DFT results

At the rev-vdW-DF2 level, Al(CH3)2F* → Al(CH3)2* + F* on Al/Co-terminated CoAl(110) (remark: this method puts whole depositions too far uphill) shows a reaction energy (each species adsorbed separately) of 0.43 eV.